crystal & theory & remark & result \\
\hline
V adatom on a free-standing 1T-TiS$_{2}$ monolayer with a nearest-neighbour S divacancy across the layer, one vacancy in the top and one in the bottom face & rev-vdW-DF2 on r2SCAN+rVV10 geometries & the same calculation in r2SCAN+rVV10 missed its lab check; the empty opening is metastable & energy relative to the free atom (at the transition state for passing through) -3.54 eV; energy relative to an adatom on the pristine sheet (at the transition state for passing through) 1.45 eV \\
Pb/1T-HfSe$_{2}$ monolayer with one upper-face Se monovacancy (one Pb atom, no substrate) & HSE06+rVV10 on r2SCAN+rVV10 geometries & the same calculation in r2SCAN+rVV10 missed its lab check; may not be converged & energy relative to the free atom (at the transition state for passing through) 0.77 eV; energy relative to an adatom on the pristine sheet (at the transition state for passing through) 2.67 eV \\
lone Si atom on free-standing monolayer h-BN with a hexagonal hole made by removing the six atoms of one ring & r2SCAN+rVV10 & not checked against measurements; roughly relaxed, and needn't be a minimum or a saddle & energy relative to the free atom (held at the neck of the widest channel) -3.43 eV \\
Cr/1H-WS$_{2}$ free-standing monolayer with a four-S vacancy cluster made of two adjacent empty columns (one Cr atom) & HSE06+rVV10 on r2SCAN+rVV10 geometries & the same calculation in r2SCAN+rVV10 missed its lab check & energy relative to the free atom (at the transition state for passing through) 0.15 eV; energy relative to an adatom on the pristine sheet (at the transition state for passing through) 0.98 eV \\